Computed values

crystal	system	method	remark	aluminum 2p photoelectron binding energy E_b below the Fermi level, calibrated to one experimental reference line [eV]
monoclinic HfO2(001) between Ti3AlC(001) electrodes	Al atom (bonded to 8 Ti at 2.79 to 3.01 Å and 1 Hf at 3.12 Å; in the electrode's outer plane) in a stack	LAK ΔSCF on r2SCAN geometries	atoms' shifts narrowly missed their lab check; one small model of the interface; the stack's own moments are left out	72.07